Simulation summary

crystal & symmetry & theory & result & expt. \\
\hline
AlHgITe & P3m1, no. 156 & r2SCAN shifted to the HSE06 gap+SOC & n$_{∞}$ 2.48; ε$_{∞}$ 6.13; index of refraction n for 589 nm light 2.73; double refraction at long wavelengths 0.105; birefringence (λ = 589 nm) 0.131; direct absorption onset at α = 1 μm⁻¹ 2.57 eV & - \\
Ag$_{4}$SnSr$_{2}$Zn$_{3}$ & P$\bar{4}$m2, no. 115 & r²SCAN & 5p orbital population per Sn atom (occupied states) 3.7; tin 5p band centre (filled states only, Fermi level at zero) -2.53 eV & - \\
BaCs$_{4}$O$_{12}$Pu$_{3}$ & R$\bar{3}$, no. 148 & r2SCAN+U & formation enthalpy -2.56 eV/atom & - \\
CsNpO$_{6}$Pt & Imma, no. 74 & HSE06 & largest magnitude of the magnetisation integrated over one Np-centred atomic sphere 1.01 μB; largest magnitude of the magnetisation integrated over one O-centred atomic sphere 0.52 μB; largest magnitude of the magnetisation integrated over one Pt-centred atomic sphere 0.22 μB & - \\
GeRhTb & Pnma, no. 62 & r²SCAN & minimum Rh–Ge interatomic distance 2.54 Å; minimum Tb–Rh interatomic distance 2.99 Å & - \\
GeTe & Pnma, no. 62 & GW (G₀W₀@r2SCAN) & calculated E$_{gap}$ 0.68 eV & GeTe (R3m): optical gap = 0.8 eV (crystalline, approximate absorption edge, probably Burstein-shifted above the true gap) \\
GaPt$_{6}$Sc & P4/mmm, no. 123 & r²SCAN & cell volume per atom 15.3 A^3/atom & - \\
Hf$_{2}$Pd$_{3}$Sc & P4/mmm, no. 123 & r²SCAN & unscreened Drude plasma energy 5.50 eV; minimum unscreened plasma energy over polarizations 4.28 eV; lowest bulk plasmon energy 11.54 eV; plasmonic quality factor −ε$_{1}$/ε$_{2}$ at 633 nm 0.92; absorptance averaged over the solar spectrum in the opaque limit 36 %; light transmittance τ$_{v}$ of a 10 nm layer 54 % & - \\
AlCaHfIr$_{2}$ & I$\bar{4}$m2, no. 119 & r²SCAN & N(E$_{F}$) including spin-orbit coupling 0.49 per eV per atom; atomization energy per atom with SOC 5.72 eV/atom & - \\
CoLa$_{4}$Ni & P2$_{1}$/m, no. 11 & r²SCAN & 3d orbital population per Ni atom (occupied states) 8.8; nickel 3d band centre (filled states only, Fermi level at zero) -2.21 eV & - \\
MoTaW$_{2}$ & Imm2, no. 44 & r²SCAN & hyperbolic spectral bandwidth Δ(ħω) 0.00 eV; mean interband ε″ (800–2500 nm) 35 & - \\
AtBr$_{2}$Fr & R$\bar{3}$m, no. 166 & r2SCAN+rVV10 & cell volume per atom 40.7 A^3/atom & - \\
Cl$_{4}$O$_{2}$Rb$_{2}$U & C2/m, no. 12 & r2SCAN+SOC & energy separation of the spin-split valence bands 0.00 meV; spin-splitting coefficient α$_{VB}$ 0.00 eV Å; conduction-electron spin splitting 0.00 meV; spin-splitting strength α in the conduction band 0.00 eV Å & - \\
AsAuBa$_{2}$ & R3m, no. 160 & r2SCAN+rVV10 & bulk modulus B 28 GPa & - \\
CaGa$_{2}$IrRh & I$\bar{4}$m2, no. 119 & r²SCAN & real dielectric function ε$_{1}$(633 nm) -2.1; dielectric loss factor ε″ at 633 nm wavelength 18 & - \\
Hf2RuAl3 & P63/mmc & r²SCAN & bulk modulus B 155 GPa & - \\
FeRu$_{2}$Si & Fm$\bar{3}$m, no. 225 & r²SCAN & μ_Ru 0.44 μB; μ_Fe 3.21 μB & ordered moment = 3.7 μB (Heusler, L21/B2, for Fe, 4.2 K) \\
V4GaGeN2 & P-6m2 & r²SCAN & Fermi-level density of states 0.51 per eV per atom & - \\
La3GaSn2 & Pnma & r²SCAN & calculated E$_{g}$^SOC 0.00 eV & - \\
Ba$_{3}$NpO$_{9}$Ti$_{2}$ & P$\bar{3}$m1, no. 164 & r2SCAN shifted to the HSE06 gap & n$_{∞}$ 2.24; ε$_{∞}$ 5.02; index of refraction n for 589 nm light 2.41; double refraction at long wavelengths 0.022; birefringence (λ = 589 nm) 0.057; direct absorption onset at α = 1 μm⁻¹ 2.50 eV & - \\
Ca$_{2}$LaSrTe$_{4}$ & P2/m, no. 10 & r2SCAN+rVV10 & elastic constant C$_{11}$ 77.5 GPa; elastic constant C$_{12}$ 23.3 GPa; elastic constant C$_{13}$ 31.9 GPa; elastic constant C$_{22}$ 77.6 GPa; elastic constant C$_{23}$ 33.6 GPa; elastic constant C$_{33}$ 67.4 GPa & - \\
TaWO4 & Cmmm & r2SCAN+U & ∂E$_{g}$/∂p -19.7 meV/GPa; calculated dE_g/d ln V 4.56 eV; calculated hydrostatic deformation potential of the lowest direct gap (dE/d ln V) 4.31 eV; volume scaling exponent of the magnetic moment 0.36; modulus of hydrostatic compression 232 GPa & - \\
NaGaNb(PO4)3 & R3c & r²SCAN & E(VB) − E(VB−1) 0.08 eV & - \\
Ge$_{3}$La$_{10}$P$_{3}$ & P$\bar{6}$2m, no. 189 & r²SCAN & spectral reflectance R(λ) at 450 nm 42 %; spectral reflectance R(λ) at 550 nm 42 %; spectral reflectance R(λ) at 633 nm 47 %; spectral reflectance R(λ) at 650 nm 48 % & - \\